compound, symmetry, system, method, remark, result
hafnium(IV) selenide (HfSe2), P4_2/nmc, -, r²SCAN, -, mean electron mass 0.46 electron masses
karrooite (MgTi2O5), Cmcm, +1.8% shear strain between [010] and [100], r²SCAN, doubtful, mean electron mass 1.89 electron masses
In3GaAl3P7, R3m, +1% (0001) biaxial strain, HSE06, -, "calculated smallest direct gap 1.937 eV; energy relative to the unstrained cell 2.277 meV/atom; mean in-plane stress, positive in tension 1.684 GPa"
Cd2SnGeP4, Fmm2, -, PBEsol, -, energy relative to the I-4 order 38.84 meV/atom
carbon diselenide (CSe2), P4_2/mnm, "under a pressure of 3 GPa, starting symmetry P42/mnm", HSE06+D3, -, calculated band gap 2.20 eV
CsRbCa2Sb2, P4mm, -, HSE06, -, density 3.514 g/cm³; mean distance to the nearest neighbour 3.409 Å; lattice constant a 5.429 Å; lattice constant c 8.689 Å; mean distance from the Sb site to its 4 nearest neighbours 3.180 Å
Ag3InP2O8, C2/m, +3% (001) biaxial strain, LDA, -, calculated smallest direct gap 1.497 eV
SrMoPO2, P4/mmm, at 4 GPa, MS-B86bl, -, density of states within about 0.2 eV of the Fermi level 0.307 states/eV per atom
Sr6SSe3Te2, C2/m, -, PBEsol, -, volume 31.4 Å³ per atom
Fe2Au6Ag, C2/m, -, mBEEF, doubtful: it includes the strain energy of another functional's geometry, energy of formation 0.00 eV per atom
HfTaGe, I4/mmm, -, WC, doubtful: it includes the strain energy of another functional's geometry, energy of formation -0.60 eV per atom
Tl6Fe2O5, Cm, on the lattice of K6Fe2O5, r²SCAN, -, mean distance to the nearest neighbour 2.184 Å; mean distance from the Tl site to its first shell of neighbours 2.784 Å